Calculated properties

HSE06 hybrid DFT gives Si2CN4 in Aea2 a volume per atom of 13 A^3/atom.

GGA-PBEsol predicts that famatinite-type GaIn3As4 (+3% uniaxial strain parallel to [001]) has a volume per atom of 27 A^3/atom.

r2SCAN meta-GGA predicts that SnTaTi2 in P42/mmc has a volume per atom of 18 A^3/atom.

BLYP predicts that RuPd in P-3m1 has a volume per atom of 15 A^3/atom.